First-principles data

## tetragonal La₂Pd₃AgAs₄ (P4̄m2, No. 115)
r²SCAN results
interband ε2 (0.5 eV): 50
interband ε2 (0.75 eV): 34
interband ε2 (1 eV): 29
interband ε2 (1.25 eV): 19
interband ε2 (1.5 eV): 12
interband ε2 (2 eV): 15